First-principles data

DFT-PBEsol gives fluorite-type tin dioxide (#225) a DOS near EF (about ±0.4 eV) of 0.270 states/eV per atom.
optB88-vdW predicts that TaRhAuMn (#119) has a DOS near EF (about ±0.4 eV) of 0.667 states/eV per atom and a maximum local spin moment of 2.782 Bohr magnetons.
MS1 gives TaPdSi (#62) a DOS near EF (about ±0.4 eV) of 0.504 states/eV per atom.
hybrid DFT (HSE06) gives RbKN₂F (#12) a DOS near EF (about ±0.4 eV) of 0.338 states/eV per atom and a mixing enthalpy with respect to C2/m K₂N₂F and C2/m Rb₂N₂F of 5.15 meV/atom.
PBEsol+SOC gives Ba₂CaRuO₆ (#87) (remark: not the ground state) a DOS near EF (about ±0.4 eV) of 0.417 states/eV per atom, a maximum local spin moment of 1.144 Bohr magnetons and a highest atom-resolved orbital moment mL in absolute value of 0.064 Bohr magnetons.
hybrid DFT (HSE06) predicts that Ba₃Pd₃Zn₃GaSi₂ (#8) has a DOS near EF (about ±0.4 eV) of 0.406 states/eV per atom.
BLYP predicts that BaCo₂As₂ (#69) has a DOS near EF (about ±0.4 eV) of 0.859 states/eV per atom.
DFT (r2SCAN) predicts that Zr₂FePd (#123) has a DOS near EF (about ±0.4 eV) of 0.797 states/eV per atom, a spin polarization P close to the Fermi level of -1.57 % and a maximum local spin moment of 1.967 Bohr magnetons.